Mg13Ti5O12N6 (C2/m)
functional: r2SCAN, from the optical spectrum
plasma energy of the free electrons: 2.56 eV

TaAs (tantalum arsenide) (P-6m2), wavelength: 1240, thickness: 10
functional: r2SCAN+rVV10, from the optical spectrum
plasma energy of the free electrons: 1.92 eV

η-MgZn2 (P63/mmc)
functional: r2SCAN, from the optical spectrum
plasma energy of the free electrons: 5.34 eV

LaPo (lanthanum polonide) (Fm-3m)
functional: r2SCAN, from the optical spectrum
plasma energy of the free electrons: 4.64 eV

Er3AsSeS (Imm2)
functional: r2SCAN+rVV10, from the optical spectrum
plasma energy of the free electrons: 5.45 eV

Cu3ZnPo4 (I-42m)
functional: r2SCAN+rVV10, from the optical spectrum
plasma energy of the free electrons: 4.10 eV

Ba3AgBi4O12 (Im-3)
functional: r2SCAN, from the optical spectrum
plasma energy of the free electrons: 3.86 eV

MgTi4N5 (I4/m)
functional: r2SCAN, from the optical spectrum
plasma energy of the free electrons: 5.09 eV